Calculations on IrIn6 [P4/mmm] ((001) biaxial strain, ε = -2%) with PET-OMAD-S (machine-learned potential) (remark: without LO-TO splitting) yield a highest Γ-point phonon frequency of 173 cm-1. Calculations on Al3GaS4Te2 [Cm] with HSE yield an orientationally averaged effective hole mass (harmonic average) of 1.694 m_0 and a Ga2S2Te–Al2S2Te mixing energy (I41md endmembers as reference) of 0.123 meV per atom.